Formula & Space group & System & Functional & Remark & Result \\
\hline
Li-B co-doped wurtzite ZnO with 16.7% Li and 16.7% B on the cation sites & - & stress-free, one quasi-random Zn32Li8B8O48 cell & r²SCAN+rVV10 & not checked against measurements & piezoelectric coupling coefficient k$_{t}$^2 12.2 % \\
amorphous InGaZnO$_{4}$ (a-InGaZnO$_{4}$) & - & O atom (bonded to 2 In and 1 Ga; to 3 In and 1 Ga without the defect; 1.97 Å from the defect) at interstitial H (charge -1; as a hydroxyl; nearest metals Zn at 2.4 Å, Ga at 2.4 Å, Zn at 2.5 Å, In at 2.7 Å and In at 2.8 Å) & LAK on r²SCAN geometries & such values missed their lab check; a learned potential made the glass; metals trap two of the electrons, and in HSE06 such forms are almost never as stable as charge +1; the sign means little, as η is near 1 & C_Q(¹⁷O) -3.42 MHz \\
(0001) face of ruthenium with one boron atom incorporated substitutionally in its first atomic layer & - & - & rev-vdW-DF2 & this method missed its lab check on pure metals & ΔE$_{sub}$ (B from BH$_{3}$(g) − 3/2 H$_{2}$(g), Ru to Ru(s)) -0.46 eV; segregation energy relative to the equivalent site 4.2 Å below the surface (negative if this site is favored) -1.43 eV \\
(2×1)-reconstructed Si(100) surface with each dimer atom capped by one F & - & Xe atom (no bond to the surface) of reacted XeF2 (split into Xe (with no bond to the surface) and 2 × F (on Si)), coverage 0.85 per nm² & PBEsol ΔSCF on r²SCAN+rVV10 geometries & its lab check passed, but had no case like this; other products may be lower & E$_{B}$(Xe 3d5/2) (adsorbate-free surface E$_{vac}$ = 0, calibrated to one experimental line) 675.53 eV \\
non-crystalline Ta$_{3}$N$_{5}$ & - & reaction Ta-N + H2O → Ta-OH + H-N of one molecule with one Ta-N bond, at one 2.09 Å bond picked as typical, with the attacked Ta bonded to 5 N, and the leaving N to 4 Ta at angles of 97°, 99° and 148° to the bond, with the molecule beside it, before it reacts & r²SCAN+rVV10 & a learned potential made the glass; other bonds change too & QTAIM charge of the attacked Ta center 2.61 e; QTAIM charge of the leaving N atom -1.59 e; atoms-in-molecules (AIM) net charge of the molecule's oxygen -1.31 e; Bader charge q(H) of the transferred atom 0.64 e \\
gaseous TeHEt & - & name: ethylhydridotellurium & B2GP-PLYP-D3(BJ)//ωB97X-D3(BJ) & not checked against measurements & VIE 8.19 eV; adiabatic ionization potential 8.16 eV; adiabatic electron affinity (optimised anion fragmented but still loosely held together) -0.02 eV; E(neutral) − E(anion) at the optimised anion geometry (weakly bound fragments) 2.04 eV \\
C & Fd$\bar{3}$m & substitutional H atom, neutral, 1 unpaired electron, H relaxed off the site & PBEsol (partly with r²SCAN force constants) + T-matrix and Boltzmann transport & the same calculation in r2SCAN missed its lab check; leaves out scattering by the defect's spin or reorientation; from a small supercell, whose images affect the defect strongly & k$_{L}$ (300 K, defect conc. 1e17 cm⁻³) 2290 W/mK; lattice thermal conductivity at room temperature for a defect concentration of 1 × 10¹⁸ cm⁻³ 2140 W/mK; κ$_{lat}$(300 K) at a defect concentration of 1×10¹⁹ cm⁻³ 1430 W/mK; phonon thermal conductivity at room temperature and a defect density of 1 × 10²⁰ cm⁻³ 520 W/mK \\
Rh(CH$_{2}$CHCH$_{2}$)(CO)$_{2}$ on Rh(111) & - & - & RPBE//rev-vdW-DF2 & the same calculation in rev-vdW-DF2 missed its lab check & ΔE$_{ads}$ (negative for stable adsorption) -1.63 eV; formation energy ΔE$_{f}$ with respect to solid rhodium and gaseous CH$_{4}$, H$_{2}$O and H$_{2}$ 6.09 eV \\
rhombohedral AlLaO$_{3}$ & - & Mg substitutional on Al, in its lowest form at each charge & DFT-HSE06 & rough, as the host's stress is far from linear; the supercell may bias an open shell's anisotropy; not checked against measurements & ΔE$_{form}$ at ε$_{vol}$ = -1.5% (hydrostatic), q = +1, E$_{F}$ at VBM 163 meV; ΔE$_{form}$ at ε$_{vol}$ = +1.5% (hydrostatic), q = +1, E$_{F}$ at VBM -165 meV; formation energy at +2% (001) biaxial strain relative to the unstrained crystal, charge state +1, Fermi level at the valence band maximum -451 meV; formation energy at -1% strain under [100] uniaxial stress relative to the unstrained crystal, charge state +1, energetically most favourable orientation, Fermi level at the valence band maximum 143 meV; formation energy at +1% strain under [100] uniaxial stress relative to the unstrained crystal, charge state +1, energetically most favourable orientation, Fermi level at the valence band maximum -12 meV \\
SiC & P63mc & recoiling Si atom, 4H polytype, on one of the polytype's inequivalent sites, bonded to 4 C, 192-atom cell at 0 K, kicked along [1 -0.01 -0.99 -0.23], 4° from pointing at a bonded neighbour, on a line that passes 0.1 Å from the C atom 1.9 Å ahead, one trajectory after a recoil of 20.6 eV & r²SCAN molecular dynamics & - & kinetic energy of the primary knock-on atom at 3.78 fs 16.57 eV; kinetic energy of the primary knock-on atom at 5.7 fs 10.77 eV; kinetic energy of the primary knock-on atom at 7.75 fs 4.88 eV; kinetic energy of the primary knock-on atom at 11.5 fs 1.08 eV; kinetic energy of the primary knock-on atom at 16.66 fs 0.22 eV; kinetic energy of the primary knock-on atom at 25.39 fs 0.09 eV \\
amorphous indium-zinc oxide (1:5 In:Zn) & - & O atom (neighbours Zn at 2.00 Å (which has 4 O), Zn at 2.04 Å (4 O), Zn at 2.16 Å (4 O), In at 2.19 Å (5 O); 2.37 Å from the defect) at interstitial H (charge 0; as H on metal; nearest metals Zn at 1.6 Å, Zn at 1.8 Å, In at 2.7 Å, Zn at 2.9 Å and Zn at 2.9 Å) & HSE06 on r²SCAN geometries & a learned potential made the glass; the structure isn't a minimum in HSE06; this form is never the stable one in HSE06 & isotropic component of the ¹⁷O hyperfine tensor -43.9 MHz; smallest-magnitude principal value of the ¹⁷O hyperfine tensor -20.1 MHz; ¹⁷O hyperfine coupling A$_{yy}$ (intermediate-magnitude principal value) -20.5 MHz; principal value of A(¹⁷O) with the largest magnitude -91.0 MHz \\
splitting of chemisorbed H$_{2}$O into adsorbed OH and a hydrogen adatom on Si-terminated CoSi$_{2}$(111) & - & - & harmonic transition-state theory on rev-vdW-DF2 & this method missed its lab check on barriers & log10(k$_{1}$/s⁻¹), forward step, T = 200 °C 10.0; log10(k$_{1}$/s⁻¹), forward step, T = 300 °C 10.4; log10(k$_{1}$/s⁻¹), forward step, T = 400 °C 10.6; log10 k$_{b}$ (s⁻¹ per site, unit coverages) at 300 °C 3.5; common logarithm of the reaction probability per molecule striking the surface from the gas at 300 °C -2.1 \\
product complex of the gas-phase reaction Ru(C2H5)Cp(CO)2 + Si(NH2)4 → Ru(NH2)Cp(CO)2 + Si(NH2)3(CH2CH3) & - & singlet; second reactant: a molecular model of an amino group; surface modeled: silicon nitride & ωB97M-V//ωB97X-D3(BJ) & not checked against measurements & enthalpy relative to the separated reactants at 298 K 64.9 kJ/mol \\
beta-N$_{4}$Si$_{3}$ & - & pair made of an Al substitutional on Si and a N vacancy, charge +2, on the N site with 3 Si at 1.73 Å & DFT-r2SCAN & such values missed their lab check; the frozen core may make Si's shifts 10 to 20% too large & initial-state Si 2p core-level binding-energy shift relative to the perfect crystal, averaged over 2 atoms 3.2 Å from the defect center 1.83 eV; initial-state Si 2p core-level binding-energy shift relative to the perfect crystal, averaged over 2 atoms 3.5 Å from the defect center 0.64 eV \\
cobalt adatom on iridium (100) & - & - & RPBE & the same calculation in r2SCAN+rVV10 missed its lab check on metal adatoms & energy of adsorption from the free atom (negative for stable adsorption) -4.278 eV \\
isolated Ag⁰–I⁰ atom pair & - & lowest electronic state found, positive if the I end is positive & scalar-relativistic r²SCAN & - & electric dipole moment at an internuclear distance of 2.4 Å -4.39 D \\
sinoite (N$_{2}$OSi$_{2}$) & - & N-on-O antisite defect, charge 0, spin 1/2, about Cs symmetry, nucleus: O with 2 Si at 1.62 Å, 5.19 Å from the atom with the most spin, mean of 2 alike & r²SCAN on HSE06 geometries & - & ¹⁷O C$_{Q}$ -5.06 MHz; N↑ − N↓ in the atom's Voronoi cell 0.003 electrons \\
gas-phase reaction SiF(OMe)3 → SiF(OMe)2 + OMe & - & - & a collision-limit estimate on ωB97M-V//PBE0-D3(BJ) & not checked against measurements & log10 k$_{∞}$ (s⁻¹), upper bound, 200 °C -37.5; log10 k$_{∞}$ (s⁻¹), upper bound, 300 °C -27.5; log10 k$_{∞}$ (s⁻¹), upper bound, 400 °C -20.5 \\
breakup of surface-bound SiF$_{2}$I into surface-bound SiFI and F fragments on (021)-oriented, Si-terminated C49 TiSi$_{2}$ (crystal axes chosen so that a < c < b) & - & - & harmonic transition-state theory on optB88-vdW//rev-vdW-DF2 & the same calculation in rev-vdW-DF2 missed its lab check on barriers & log10 k$_{b}$ (s⁻¹ per site, unit coverages) at 300 °C 6.5 \\
($\bar{1}$11)-oriented monoclinic HfO$_{2}$ after surface hydroxylation (2.3 × 10¹⁴ terminal and 2.3 × 10¹⁴ bridging OH groups/cm²) & - & surface Hf atom (bonded to 7 O; 1.6 Å below the adsorbate-free surface's top heavy atom) beside intact adsorbed aniline, coverage 0.76 per nm² & PBEsol ΔSCF on r²SCAN+rVV10 geometries & its lab check passed, but had no case like this; its calibration, in a metal, may not carry over; less sure for a transition metal in a compound & E$_{B}$(Hf 4f7/2) (adsorbate-free surface E$_{vac}$ = 0, calibrated to one experimental line) 21.26 eV \\
aqueous conversion of [Co(NH2OH)(OH)(H2O)4]⁺ (octahedral, quartet, ligand bound by 1 amine N, protonated at O on N) to [Co(NH2OH)(OH)(H2O)3]⁺ (trigonal bipyramidal, quartet, ligand bound by 1 amine N, protonated at O on N) & - & balanced by liquid water; ligand, in any protonation state: hydroxylamine & r²SCAN-D4/SMD//B3LYP-D4 with no outer waters & not checked against measurements & ΔG⦵ at 25 °C 13.6 kJ/mol \\
beta-Ga$_{2}$O$_{3}$ & - & Fe substitutional on Ga, on the Ga site with 6 O neighbours at a mean 2.00 Å, net spin 4 μB at charge +1 and 5 μB at charge 0 & DFT-HSE06 & the spin is unsure & ΔQ in the one-dimensional configuration coordinate diagram (+1/0) 2.09 amu^½ Å; largest atomic displacement between the +1 and 0 charge states 0.16 Å \\
AsIn & F$\bar{4}$3m & (111) CTB, a rotation twin, with 2×10²⁰ free electrons per cm³ & DFT-r2SCAN & - & expansion normal to the fault plane 0.007 Å \\
amorphous In-Ga-Zn oxide (In:Ga:Zn = 2:2:1) & - & O atom (bonded to 1 In, 2 Ga and 1 Zn; 3.81 Å from the defect) at interstitial H (charge +1; as a hydroxyl; nearest metals Ga at 2.5 Å, Ga at 2.5 Å, In at 2.6 Å, Ga at 2.7 Å and In at 3.1 Å) & DFT-r2SCAN & not checked against measurements; a learned potential made the glass; without the cell's charged background, about 0.2 eV higher per unit of positive charge; with the core hole its sign may differ & initial-state contribution to the O 1s binding energy shift from the average over O atoms in the defect-free film 0.22 eV; initial-state ΔBE(O 1s) vs. the same atom without the defect 0.00 eV \\